Computed values

Crystal & Case & Method & Remark & Activation barrier (from the adsorbed state) [eV] & Transition-state energy (relative to the separated reactants) [eV] \\
\hline
SiOCH model surface of methylated a-SiO$_{2}$ (2.8 Si-CH$_{3}$/nm², 1.4 OH/nm²) & reaction O-H* + SiMe2(nOct)(NMe2) → O-SiMe2(nOct)* + HNMe2 (SiMe2(nOct)(NMe2) = (dimethylamino)dimethyl(octyl)silane), in-plane cell area 2.90 nm² & HSE06-D3(BJ)//r2SCAN+rVV10 & r2SCAN+rVV10 missed its lab check on barriers; one patch of a glass that a learned potential made; the slab may have a lower form & 0.70 & -0.50 \\
H-passivated Si(100)-2×1 with each dimer atom bonded to one H & reaction Si-H* + HfCp2Cl2 → Si-Hf(C5H5)Cl2* + CpH (HfCp2Cl2 = dichlorobis(cyclopentadienyl)hafnium), in-plane cell area 1.18 nm² & r2SCAN+rVV10 & this method missed its lab check on barriers & 2.17 & 1.62 \\